First-principles data

amorphous 1:1:4 indium-gallium-zinc oxide, O vacancy holding one H (charge 0; as H on metal; the missing O was bonded to 1 In and 2 Zn; nearest metals Zn at 1.6 Å, In at 2.1 Å, In at 2.5 Å, Ga at 3.0 Å and Zn at 3.0 Å)
functional: HSE06
remark: not checked against measurements; a learned potential made the glass; a separate and much higher structure than the next lower charge's
energy relative to the mean of the two neighbouring charge states (positive if this form is never stable): 2.13 eV

silicon (Si), Zn-O pair (Zn_Si–O_i), M_tot = 1 μ_B at q = -1, M_tot = 0 μ_B at q = -2
functional: r2SCAN
remark: the pair isn't bound at some charges; such values missed their lab check
relaxation energy (charge -1, from the geometry of charge -2): 0.27 eV
relaxation energy (charge -2, from the geometry of charge -1): 0.25 eV

HfS2 (P-3m1) with P on 1.04% of the S sites (3.1×10²⁰ cm⁻³), bulk layered crystal, periodic array of neutral dopants, at the undoped r2SCAN+rVV10 lattice, no spin-orbit coupling
functional: TASK on r2SCAN+rVV10 geometries
remark: not checked against measurements; other states lie between the host-like edges
calculated gap between the doped cell's filled and empty bands (at the sampled k-points): 0.463 eV

ordered Hf0.5Zr0.5O2 (Pc), La-H pair (La_Zr–H_i), polar orthorhombic phase, Hf and Zr in alternate (001) planes, charge +1, spin 1/2, about C1 symmetry, nucleus: H with 1 O at 0.97 Å, 1 Hf at 2.40 Å, 1 Zr at 2.48 Å and 1 La at 2.92 Å, part of the defect, 5.01 Å from the atom with the most spin
functional: PBEsol on HSE06 geometries
remark: a lower, rearranged state exists
isotropic ¹H hyperfine coupling a: 0.00 MHz
axial ¹H hyperfine coupling b (A∥ = a + 2b): 0.45 MHz
net spin on the atom (in its Voronoi cell): 0.000 electrons

Al-doped monoclinic HfO2 (P21/c) with Al on 12.5% of cation sites and charge-compensating vacancies on 3.12% of O sites, in-plane cell vectors of the polar phase's (001) plane scaled by 0% biaxial strain, own orientation of lowest energy, one special quasi-random Hf28Al4O62 cell
functional: r2SCAN
remark: not checked against measurements; a more distorted form of the stress-free polar phase is lower
energy relative to the polar Pca21 film: -50.4 meV per formula unit

aqueous reaction of water with the InN model cluster InCl2(H2O)-NHIn(OH)2(H2O) that breaks the In–N bond, hydrolysis in pure water, 3 additional explicit water molecules
functional: LC-ωPBE-D3(BJ)/SMD//B3LYP-D4
remark: this method missed its lab check; includes the metal's uptake of water; the metal may hold too few waters; forms with a further bridge, which can be much lower, were left out
Gibbs energy of the reactant complex relative to the separated reactants (25 °C): -20.9 kJ/mol
Gibbs energy of the transition state relative to the separated reactants (In-N breaks and 2 H transfers, 25 °C): 44.0 kJ/mol
Gibbs energy of the product complex relative to the separated reactants (25 °C): -41.9 kJ/mol

amorphous In-Zn oxide (In:Zn = 2:1), O atom (neighbours In at 2.03 Å (which has 4 O), In at 2.05 Å (4 O), In at 2.17 Å (6 O); 2.59 Å from the defect) at an O vacancy (charge +2; the missing O was bonded to 4 In; nearest metals In at 2.4 Å, In at 2.5 Å, In at 2.5 Å, In at 2.7 Å and Zn at 3.5 Å), 1 eV broadening, energy scale calibrated to ZnO's measured peak
functional: LAK with a full core hole on r2SCAN geometries
remark: not checked against measurements; a learned potential made the glass
peak cross-section of the O K-edge absorption (1st of 4 peaks): 0.69 Mb
peak cross-section of the O K-edge absorption (2nd of 4 peaks): 0.90 Mb
peak cross-section of the O K-edge absorption (3rd of 4 peaks): 0.53 Mb
peak cross-section of the O K-edge absorption (4th of 4 peaks): 0.40 Mb

α-Al2O3 (R-3c), Ge on Al's site next to a vacancy of O, net spin 1 μB at charge -2 and 0 μB at charge -3
functional: r2SCAN
remark: the same atoms are lower as another defect
mass-weighted displacement ΔQ between the charge states (-2/-3): 2.25 amu^½ Å
largest displacement of an atom between the charge states (-2/-3): 0.18 Å

aqueous cleavage of the Ge-O bond of GeF3-OSi(OH)3 (a cluster model of a silicate of Ge) by acid hydrolysis with H3O⁺, plus 3 explicit H2O, etchant conc. 1 M, proceeding associatively
functional: r2SCAN-D4/SMD//B3LYP-D4
remark: this method missed its lab check; the change with temperature is unreliable
log10 of the Eyring rate per bond in s⁻¹ (80 °C, 1 mol/L of etchant): 7.0
log10 of the Eyring rate per bond in s⁻¹ (160 °C, 1 mol/L of etchant): 6.2

bare hexagonal La2O3(0001), ligand transfer O* + SOCl2 → O-SOCl* + Cl*, which hands Cl to a top La atom (originally bonded to 6 O), 1.20 nm² cell
functional: transition-state theory on rev-vdW-DF2//r2SCAN+rVV10
remark: not checked against measurements; a lower path may exist
log10 of the rate constant of crossing the barrier in s⁻¹ (from the adsorbed state, 150 °C): 11.7
log10 of the rate constant of crossing the barrier in s⁻¹ (from the adsorbed state, 250 °C): 11.8
log10 of the rate constant of crossing the barrier in s⁻¹ (from the adsorbed state, 350 °C): 11.9

Ag(111) (clean surface), ordered monolayer of the sulfonic acid C12H26O3S (R-SO3H → RSO3* + ½ H2, R = dodecyl), molecular coverage 3.97 nm⁻², 2 per periodic cell
functional: r2SCAN+rVV10 on rev-vdW-DF2 geometries
remark: not checked against measurements
reaction energy per molecule (from the uncoated surface and the gas, negative if favourable): -2.03 eV
work function of the uncoated surface: 4.55 eV

borophosphosilicate glass with three B and two P to 14 Si (modelled as Si28B6P4O75), reaction B-O + CH3OH → B-OCH3 + H-O of one molecule with one B-O bond, at one 1.38 Å bond picked for a low transition state, with the attacked B bonded to 3 O, and the leaving O to 1 B and 1 Si at an angle of 127° to the bond, at the transition state
functional: r2SCAN+rVV10
remark: the glass is a bond-switching model
imaginary wavenumber with the rest of the glass held still: 1082 cm-1
distance from the attacked B to the leaving O: 1.70 Å
distance from the attacked B to the molecule's O: 1.52 Å
distance from the molecule's O to the transferred H: 1.25 Å
distance from the leaving O to the transferred H: 1.19 Å